Computed values

MoP4 (C2/c), (010) surface, 11.1 Å film by DFT-PBE -> work function Φ 3.85 eV
Al2CuMg (Cmcm), cadmium dopant on an aluminum site (Cd_Al), 1 in 16 by DFT-PBEsol -> DOS near EF (about ±0.4 eV) 0.279 states/eV per atom